- ordered Hf0.25Zr0.75C in I4/mmm: PET-MAD-S 1.6 (machine-learned potential) volume 13 Å³ per atom
- (100) Sr2HfTiO6 surface in I4/m, d_slab = 8.3 Å: LDA electron affinity 3.4 eV
- ε-Ti2N in P42/mnm, neutral interstitial O, 24-atom supercell, N-rich conditions: r2SCAN defect formation energy -4.4 eV
- (110) bcc Au surface, d_slab = 9.2 Å: PBE+rVV10L (remark: doubtful) density of states within about 0.2 eV of the Fermi level 0.311 states/eV per atom
- CsScCl3 in P63/mmc, neutral vacancy on the Cl sublattice, pure-element reservoirs, 30-atom supercell: PET-OMAD-S (machine-learned potential) defect formation energy 4.4 eV
- WMo2C3 in P-6m2: r2SCAN density of states within about 0.4 eV of the Fermi level 0.188 states/eV per atom
- (100) ordered PbS0.8Se0.2 surface in I4/mmm, d_slab = 4.2 Å: PET-OMAD-S (machine-learned potential) surface energy 0.3 J/m²
- BiInBr6, neutral vacancy on the Bi sublattice in a sheet, supercell of 32 atoms at an in-plane biaxial strain of +2.4%: PBE+D3 electron affinity 6.3 eV